DFT results

At the SevenNet-l3i5 (machine-learned potential) level, Ca4SeTe3 [Cmmm] (-3% uniaxial strain along [010]) shows an E(ε) − E(0) of 6.697 meV/atom and an axial stress under uniaxial loading (tensile positive) of -2.424 GPa.

According to HSE, GaNbHfC [P-3m1, #164] (remark: without LO-TO splitting) has a highest phonon wavenumber at q = 0 (without LO–TO splitting) of 635 1/cm.

According to r²SCAN, AuAg2Na3F6 [C2/m, #12] has a lowest optical phonon frequency at Γ (imaginary shown as negative) of 43.11 1/cm, an average electronic part of the relative permittivity of 3.215 and a direction-averaged n(0) of 1.793.

At the r²SCAN level, AlHf4SiC2 [P-6m2, #187] (cell parameters taken from Ti4AlSiC2) shows an average nearest-neighbor distance ⟨dNN⟩ of 2.300 Å and an average distance from the Hf site to its 3 nearest neighbors of 2.166 Å.